TlNbS₂ (space group P6̄m2) was studied in r2SCAN, where its formation energy equals -1.1 eV/atom.
Within r²SCAN+rVV10, La₂PdSe₃ (space group Pnma) is found to have a net spin moment of 0.0 μB/atom.
LaIn₂Bi (space group P4/mmm) was studied in r²SCAN+rVV10, where its mass density equals 8.52 g/cc, its energy relative to competing phases equals 19 meV/atom, its cohesive energy equals 3.65 eV/atom and its total DOS at the Fermi energy equals 0.48 per eV per atom.
MnNiSi (space group Pnma) was studied in r2SCAN, where its width of the photon-energy interval showing hyperbolic behaviour equals 0.00 eV, its chroma C* equals 1, its L* equals 77, its color coordinate a* equals 1, its CIE 1976 colour parameter b* equals 1 and its minimum plasma energy over polarizations equals 2.87 eV.